Computed values

CdNa2TeS (space group P3m1) was studied in r²SCAN, where its calculated band gap equals 1.9 eV. calcite-type GaBO3 (space group R-3c) was studied in derived from AMSET without the carriers' screening of phonons (r2SCAN's bands fitted to HSE06's, with spin-orbit coupling), and from the phonons' Boltzmann equation (r2SCAN), where its peak figure of merit with electrons at 900 K for the lattice scaled from 300 K equals 0.0421.